Calculated properties

## rhombohedral W2SnMg4O12 (R-3)
r²SCAN results
volume: 10.6 Å³ per atom

## Cd2GaAsS2 (Cmc21)
r2SCAN+rVV10 results
bulk modulus: 66 GPa

## trigonal GaGe4As (P3m1)
r²SCAN results
formation energy: -0.12 eV per atom

## rhombohedral Bi7Te (R-3m)
r2SCAN+rVV10 results
magnetic moment: 0.00 μB per atom